Calculated properties

interface of AlSb with In0.0625Ga0.9375As0.3125Sb0.6875 on a (001) InAs substrate by HSE06 + spin-orbit coupling => electron barrier from the first layer into the second -0.709 eV, hole barrier from the first layer into the second -0.370 eV, calculated first layer's gap 1.419 eV, calculated second layer's gap 0.341 eV
interface of SrZr0.25Sn0.75O3 with Ba0.5Pb0.5ZrO3 on a (001) Ba0.5Pb0.5ZrO3 substrate by a dielectric-dependent hybrid + spin-orbit coupling (remark: this method failed a lab check: barrier for electrons) => electron barrier from the first layer into the second 0.439 eV
interface of Hg0.3125Zn0.25Mg0.4375Se with Al0.8125Ga0.1875As0.25Sb0.75 on a (110) InP substrate by HSE06 + spin-orbit coupling (remark: this method failed a lab check: barrier for electrons) => electron barrier from the first layer into the second 0.844 eV
Sr0.5Pb0.5HfO3/KNbO3 on Sr0.5Pb0.5HfO3(001) by a dielectric-dependent hybrid + spin-orbit coupling (remark: this method failed a lab check: barrier for electrons) => electron barrier from the first layer into the second -2.042 eV
In0.375Ga0.625As/In0.8125Ga0.1875As on InP(110) by HSE06 + spin-orbit coupling => electron barrier from the first layer into the second -0.036 eV, hole barrier from the first layer into the second -0.079 eV, calculated first layer's gap 0.575 eV, calculated second layer's gap 0.460 eV
interface of In0.75Ga0.25Sb with InSb on a (001) InP0.125Sb0.875 substrate by HSE06 + spin-orbit coupling (remark: a layer has next to no gap) => electron barrier from the first layer into the second 0.089 eV, hole barrier from the first layer into the second -0.027 eV, calculated first layer's gap 0.038 eV, calculated second layer's gap 0.100 eV
In0.1875Ga0.8125As0.3125P0.6875/Al0.625Ga0.375As0.25P0.75 on GaAs(001) by HSE06 + spin-orbit coupling => electron barrier from the first layer into the second -0.252 eV, hole barrier from the first layer into the second 0.325 eV, calculated first layer's gap 1.743 eV, calculated second layer's gap 1.816 eV
AlAs/AlAs0.75P0.25 on GaAs(001) by HSE06 + spin-orbit coupling => electron barrier from the first layer into the second -0.120 eV, hole barrier from the first layer into the second 0.089 eV, calculated first layer's gap 1.971 eV, calculated second layer's gap 1.941 eV
interface of InP with In0.625Al0.375As0.875P0.125 on a (001) InP substrate by HSE06 + spin-orbit coupling => electron barrier from the first layer into the second 0.093 eV, hole barrier from the first layer into the second -0.218 eV, calculated first layer's gap 1.384 eV, calculated second layer's gap 1.259 eV
interface of In0.8125Al0.1875As0.6875Sb0.3125 with Al0.5Ga0.5As0.5Sb0.5 on a (001) GaSb substrate by HSE06 + spin-orbit coupling => electron barrier from the first layer into the second 0.640 eV, hole barrier from the first layer into the second -0.038 eV, calculated first layer's gap 0.424 eV, calculated second layer's gap 1.026 eV
interface of AlAs with Zn0.1875Mg0.8125S on a (110) Ge substrate by HSE06 + spin-orbit coupling (remark: this method failed a lab check: barrier for electrons) => electron barrier from the first layer into the second 0.122 eV
interface of AlAs0.1875P0.8125 with Al0.5625Ga0.4375P on a (001) AlAs0.1875P0.8125 substrate by HSE06 + spin-orbit coupling => electron barrier from the first layer into the second 0.159 eV, hole barrier from the first layer into the second -0.169 eV, calculated first layer's gap 2.146 eV, calculated second layer's gap 2.136 eV
interface of KNbO3 with SrZr0.5Ge0.5O3 on a (001) SrZr0.5Ge0.5O3 substrate by a dielectric-dependent hybrid + spin-orbit coupling (remark: this method failed a lab check: barrier for electrons) => electron barrier from the first layer into the second 3.491 eV
interface of Al0.3125Ga0.6875As0.9375P0.0625 with AlAs on a (001) AlAs substrate by HSE06 + spin-orbit coupling => electron barrier from the first layer into the second -0.141 eV, hole barrier from the first layer into the second 0.395 eV, calculated first layer's gap 1.739 eV, calculated second layer's gap 1.992 eV
GaAs0.0625Sb0.9375/InAs on GaSb(110) by HSE06 + spin-orbit coupling => electron barrier from the first layer into the second -0.804 eV, hole barrier from the first layer into the second 0.576 eV, calculated first layer's gap 0.481 eV, calculated second layer's gap 0.253 eV
interface of InP with In0.625Al0.375As on a (110) InP substrate by HSE06 + spin-orbit coupling => electron barrier from the first layer into the second 0.075 eV, hole barrier from the first layer into the second -0.297 eV, calculated first layer's gap 1.384 eV, calculated second layer's gap 1.162 eV
interface of Hg0.3125Zn0.1875Mg0.5S0.4375Se0.3125Te0.25 with InP on a (110) InP substrate by HSE06 + spin-orbit coupling (remark: this method failed a lab check: barrier for electrons) => electron barrier from the first layer into the second -0.011 eV
In0.5625Al0.4375As/Al0.3125Ga0.6875As0.375Sb0.625 on InP(001) by HSE06 + spin-orbit coupling => electron barrier from the first layer into the second 0.443 eV, hole barrier from the first layer into the second -0.623 eV, calculated first layer's gap 1.293 eV, calculated second layer's gap 1.113 eV
interface of AlSb with Al0.6875Ga0.3125As0.25Sb0.75 on a (110) GaSb substrate by HSE06 + spin-orbit coupling => electron barrier from the first layer into the second -0.144 eV, hole barrier from the first layer into the second -0.018 eV, calculated first layer's gap 1.433 eV, calculated second layer's gap 1.271 eV
interface of GaAs0.875P0.125 with Al0.5Ga0.5As on a (110) GaAs substrate by HSE06 + spin-orbit coupling => electron barrier from the first layer into the second 0.305 eV, hole barrier from the first layer into the second 0.251 eV, calculated first layer's gap 1.387 eV, calculated second layer's gap 1.943 eV
ZnTe/CdS0.375Se0.625 on GaSb(001) by HSE06 + spin-orbit coupling => electron barrier from the first layer into the second -1.301 eV, hole barrier from the first layer into the second 0.884 eV, calculated first layer's gap 1.959 eV, calculated second layer's gap 1.541 eV
interface of CdS0.9375Te0.0625 with Cd0.0625Mg0.9375S0.4375Te0.5625 on a (001) ZnTe substrate by HSE06 + spin-orbit coupling => electron barrier from the first layer into the second 1.393 eV, hole barrier from the first layer into the second -0.317 eV, calculated first layer's gap 1.698 eV, calculated second layer's gap 2.774 eV
interface of SrZrO3 with Sr0.5Pb0.5HfO3 on a (001) Sr0.5Pb0.5HfO3 substrate by a dielectric-dependent hybrid + spin-orbit coupling (remark: this method failed a lab check: barrier for electrons) => electron barrier from the first layer into the second -0.422 eV
interface of Zn0.6875Mg0.3125Se with MgS0.9375Se0.0625 on a (110) ZnSe substrate by HSE06 + spin-orbit coupling => electron barrier from the first layer into the second 0.488 eV, hole barrier from the first layer into the second 1.257 eV, calculated first layer's gap 2.597 eV, calculated second layer's gap 4.342 eV